Computed values

Q: What does rev-vdW-DF2 give for Sr4N2BrI (space group R-3m, rhombohedral)?
A: The theoretical maximum bandgap in the neighbourhood of the Fermi energy is 1.830 eV and the theoretical HOMO-LUMO gap is 1.830 eV.